rev-vdW-DF2 run on CH₃C(CH)(CH₃)NH₂* + O* → CH₃C(C)(CH₃)NH₂* + OH* on Ru(0001) (remark: not checked against measurements) finished: reaction energy (each species adsorbed separately) = 0.17 eV
rev-vdW-DF2//r2SCAN+rVV10 run on clean Mo(110) surface, reaction MoO2Cl2 → MoOCl* + O* + Cl* (in which further bonds part too), surface cell area 1.12 nm² (remark: not checked against measurements; other bonds change too) finished: reaction energy (from the separated reactants to the adsorbed products) = -5.57 eV